compound  method  remark  rate constant kex(25 °C) per path for exchange with a surface atom [s⁻¹]  rate constant kex(100 °C) per path for exchange with a surface atom [s⁻¹]  rate constant kex(250 °C) per path for exchange with a surface atom [s⁻¹]  rate constant kex(400 °C) per path for exchange with a surface atom [s⁻¹]
a single W adatom on Cu(100) with Zn in a quarter of its top layer  transition-state theory on PBEsol with r2SCAN+rVV10's prefactor  not checked against measurements; the adatom is metastable, as it's lower once it enters or rearranges the surface; functionals disagree on its spin; the added element's arrangement is assumed; the prefactor is assumed, and may be tenfold off  370000  8.7e+06  3.2e+08  2.3e+09